Computed values

Compound	Symmetry	Case	Theory	Remark	Result
InGaZnO4	P2/m, #10	aluminum substitutional on gallium neighboring a vacancy on the gallium sublattice, Ga and Zn ordered in rows, charge -3, C1 symmetry, local vibrational mode: the 2nd highest of 2 found about its light atoms, mostly of atoms other than the defect's Al	PBEsol at r2SCAN's lattice	its lab check passed, but had no case like this; may lie within the host's longitudinal optical band	harmonic wavenumber 684 cm⁻¹
alpha-Al2O3	-	carbon substitutional on aluminum neighboring a fluorine substitutional on oxygen, charge +1, spin 1/2, about C1 symmetry, nucleus: O with 1 C at 1.40 Å and 3 Al at 1.98 to 2.19 Å, 1.4 Å from the atom with the most spin	r2SCAN on HSE06 geometries	in a test radical the isotropic part was over 25% off the all-electron value	a_iso(¹⁷O) -23.7 MHz; ¹⁷O anisotropic hfi parameter (A∥ − a)/2 -13.2 MHz
hydroxylated monoclinic ZrO2(001), with 7.5 bridging OH per nm²	-	reaction O-H* + SiH3(NiPr2) → O-SiH3* + HNiPr2 (first ligand exchange), periodic cell with a 1.07 nm² cross section	HSE06-D3(BJ)//r2SCAN+rVV10	-	computed thin-slab Eg including surface states prior to reaction 5.52 eV; highest occupied level of the slab relative to the vacuum level before the reaction -7.86 eV; pre-reaction slab LUMO (vs. vacuum) -2.33 eV
hexagonal La2O3	P-3m1	N on O's site next to Sr on La's site, charge +3, at a 4-fold site of O, C1 but nearly Cs symmetry, local vibrational mode: the 3rd highest of 3, mostly of atoms other than the defect's N	DFT-r2SCAN	-	modal KE fraction (O neighbour, 1.36 Å from defect N) 0.45; modal KE fraction (O neighbour, 1.37 Å from defect N) 0.45; mode kinetic energy fraction on the defect N 0.09